With r²SCAN, we obtain for Ge and Rh on each other's sites in La3Rh4Ge4 (Immm) (charge: 0) an energy to exchange two nearby atoms of 0.91 eV.

Calculations on the H_i-P_Si complex in zinc-blende SiGe (F-43m, No. 216) (alloy with ordered site occupancy) with r²SCAN (remark: P_Si(+1) can rearrange into a lower defect) yield a binding energy (positive if they attract) (P_Si(+1) + H_i(-1) → P_Si–H_i(0)) of 0.44 eV.

Calculations on the P_Si-P_Si complex in hafnium(IV) silicate (I41/amd, No. 141) with HSE06 (remark: shallow levels aren't counted) yield a highest stable charge of 2 e.

With r²SCAN+rVV10 with HSE06 band edges, we obtain for S_Al in magnesium thioaluminate (R-3m, No. 166) a transition level above valence band (0/-1) of 1.15 eV, a transition level below conduction band (0/-1) of 1.83 eV, a transition level above valence band (-1/-2) of 2.13 eV, a transition level below conduction band (-1/-2) of 0.85 eV, a transition level above valence band (-2/-3) of 2.14 eV and a transition level below conduction band (-2/-3) of 0.84 eV.

Calculations on Zn on Ga's site next to Zn on Ga's site in zinc-blende GaP (F-43m) with HSE06 (remark: shallow levels aren't counted) yield a highest stable charge of 0 e and a lowest stable charge of -2 e.

Calculations on the (110) surface of Ni7Ir (Fm-3m) (ending in 2 Ni (out of Ni3Ir) over 4 Ni) with r²SCAN yield a work function of 4.46 eV.

Calculations on the (010) face of SrCaMn2O6 (Pmc21, No. 26) (outermost layer 2 O, subsurface O) with r²SCAN+U yield a surface energy of 1.35 J/m2.

Calculations on the (001) face of Tb2Ti2O5S2 (I4/mmm, No. 139) (outermost layer S, subsurface Tb, from the bulk band edges) with r²SCAN (remark: 4f levels left out) yield an electron affinity of 5.40 eV.

Calculations on the (010) face of La2YRhAl3Si2 (Amm2, No. 38) (outermost layer La, subsurface Si) with r²SCAN yield an outer atoms move out from slab middle (La) of -0.10 Å.

Calculations on the (102) surface of Cd4TeSe2S (I-42m) (ending in Cd4TeSe2S over Cd4TeSe2S) with r²SCAN+rVV10 yield a calculated gap at face of 1.08 eV.

With r²SCAN, we obtain for the (111) surface of Ni (Fm-3m) (ending in Ni over Ni) a surface energy of 2.13 J/m2. Measurements on Ni (Fm-3m) find a mean surface energy of 2.385 J/m² (high temperature, printed temperature unit doubtful).

Calculations on V_Te in Ag2SiTe3 (Cc, No. 9) (4a site at (0.39, 0.42, 0.11)) with DD-RSH-CAM yield a transition level above valence band (0/-1) of 1.09 eV and a transition level below conduction band (0/-1) of 0.17 eV.